Simulation summary

Q: What does r2SCAN+rVV10 give for WTeSe [P2_1/m]?
A: The shear modulus is 26 GPa and the Young's modulus is 64 GPa.

Q: What does DFT (r2SCAN) give for the W-Pt compound WPt3 [C2/m]?
A: The shear modulus is 125 GPa and the Young's modulus is 329 GPa.

Q: What does DFT (r2SCAN) give for RbGa2TiSbO8 [P4_2/m]?
A: The shear modulus is 56 GPa and the Young's modulus is 148 GPa.

Task: estimate the DFT-PBEsol result for the tantalum molybdenum carbide TaMo4C5 [P6_3/mmc].
Answer: shear modulus 224 GPa and Young's modulus 557 GPa

Task: estimate the DFT (r2SCAN) result for the Y-Ir-Al compound Y2Ir3Al9 [Cmcm].
Answer: shear modulus 91 GPa and Young's modulus 226 GPa

Task: estimate the r2SCAN+rVV10 result for the magnesium beryllium sulfide MgBe2S3 [Cmc2_1].
Answer: shear modulus 43 GPa and Young's modulus 110 GPa

Task: estimate the DFT (r2SCAN) result for Gd2MgGeO6 [P2_1/c].
Answer: shear modulus 96 GPa and Young's modulus 244 GPa

Task: estimate the r2SCAN+U result for RbBaPbF5 [Cc].
Answer: shear modulus 13 GPa and Young's modulus 34 GPa

Q: What does r2SCAN+rVV10 give for the rubidium potassium lithium oxide RbKLi2O2 [Pcca]?
A: The shear modulus is 22 GPa and the Young's modulus is 57 GPa.

Task: estimate the r2SCAN+D4 result for the W-Mo-Zn-Al compound W3MoZn4Al8 [P2_1/m].
Answer: shear modulus 116 GPa and Young's modulus 281 GPa

Q: What does DFT (r2SCAN) give for Ag2Nb2VO7F3 [P2_1]?
A: The shear modulus is 20 GPa and the Young's modulus is 53 GPa.

Q: What does DFT (r2SCAN) give for Na11Zr24N36 [Pmmm]?
A: The shear modulus is 118 GPa and the Young's modulus is 290 GPa.

Task: estimate the DFT (r2SCAN) result for CaAl2O4 (monocalcium aluminate) [Pnma].
Answer: shear modulus 72 GPa and Young's modulus 184 GPa

Q: What does DFT (r2SCAN) give for the Ta-Nb-Bi compound Ta2NbBi [P4/nmm]?
A: The shear modulus is 22 GPa and the Young's modulus is 59 GPa.

Q: What does DFT (r2SCAN) give for CuHgBeAlTe4 [I-4]?
A: The shear modulus is 25 GPa and the Young's modulus is 64 GPa.

Q: What does r2SCAN+U give for the iron titanium oxide FeTi15O32 [I-4m2]?
A: The shear modulus is 59 GPa and the Young's modulus is 161 GPa.